Simulation summary

r2SCAN + T-matrix and Boltzmann transport run on 3C-silicon carbide (space group F4̄3m, #216), Hf substitutional on Si, zero net charge (remark: this method missed its lab check; rough, as it's largely extrapolated to long waves) finished: phononic thermal conductivity at room temperature with 1 × 10²¹ defects per cubic centimetre = 48.4 W m⁻¹ K⁻¹